1. ordered MoS₁.₅Se₀.₅ (#156), neutral S vacancy (site 2 of 3), 24 atoms per supercell, pure elements as reference: PET-OMat-S (machine-learned potential) (remark: doubtful: it includes the strain energy of another functional's geometry) defect formation enthalpy ΔH_f 2.78 eV
2. W₂NbMoGe₂Si₆ (#6): r2SCAN+rVV10 (remark: doubtful: it includes the strain energy of another functional's geometry) mixing enthalpy with respect to Pm WMoGeSi₃ and Pm WNbGeSi₃ 3.774 meV/atom
3. MgSiN₂(112̄0) surface (#160), slab thickness = 6.2 Å: GGA-PBE γ_surf 0.99 J m-2
4. ruthenium nitride (Ru₂N) (#166), (112̄0)-oriented surface, slab thickness = 6.8 Å: GGA-PBEsol work function Φ 4.66 eV
5. CsO₃Cl(100) surface (#31), slab thickness = 16.4 Å: r²SCAN valence band maximum below the vacuum level 6.57 eV
6. intermetallic FePtNi₂(110) surface (#74), slab thickness = 4.2 Å: GGA-PBEsol γ_surf 2.08 J m-2
7. B11 TiCu(100) surface, slab thickness = 9.4 Å: LDA computed bandgap 0.00 eV
8. intermetallic IrCo₃ (#187), neutral Co on the Ir site, supercell of 36 atoms: r²SCAN density of electronic states g(E) within roughly 0.4 eV on either side of the Fermi level 0.855 states/eV per atom, spin polarization near E_F -46.77 %, total spin magnetic moment of the cell 55.01 μB, largest local spin magnetic moment μ_spin 2.007 μB
9. Sr3Ca3Au2Hg2 (Amm2): PET-OMAD-S (machine-learned potential) mean atomic volume 30.3 Å³ per atom
10. TlBiSeTe(112̄0) surface (#160), slab thickness = 6.5 Å: PBE0@PBE valence band maximum below the vacuum level 5.02 eV
11. ordered Hf₀.₅Zr₀.₅C (#166), substitutional Y on the Zr site, in-plane biaxial strain of +1%, (0001) orientation (pseudocubic {111}), 1-in-8 substitution: GGA-PBE lattice parameter a 3.342 angstrom, c-axis length 32.44 angstrom, average distance from the dopant site to its 6 nearest neighbors 2.429 angstrom, lattice volume change on a per-atom basis 0.576 %
12. Ga₃PAsSb(010) surface (#8), slab thickness = 6.1 Å: GGA-PBEsol valence band maximum below the vacuum level 4.97 eV
13. B2 RuAl(110) surface, slab thickness = 12.6 Å: PW91 density of electronic states g(E) within roughly 0.2 eV on either side of the Fermi level 0.929 states/eV per atom
14. Hf₂ZrSe₃Te₃, two-dimensional (2D) nanosheet: GGA-PBEsol density of electronic states g(E) within roughly 0.4 eV on either side of the Fermi level 0.216 states/eV per atom
15. Si₆CGe₅ (#25), substitutional Sb on the Si site (site 2 of 4), 1 of 12 replaced: rSCAN computed ε(lowest unoccupied) − ε(highest occupied) 0.000 eV
16. Be2GaTi3 (P-3m1): MACE-MPA-0 (machine-learned potential) polycrystalline shear modulus in the Voigt-Reuss-Hill approximation 44.65 GPa, isotropic Young's modulus in the Voigt–Reuss–Hill (VRH) scheme 120.7 GPa, maximum zone-centre vibrational frequency of the computational cell 407.0 cm-1, mixing enthalpy with respect to Pm3̄m BeTi and Pm3̄m GaTi -1.795 meV/atom, Poisson's ratio (Hill) 0.352, v_L (polycrystal) 6.444 km/s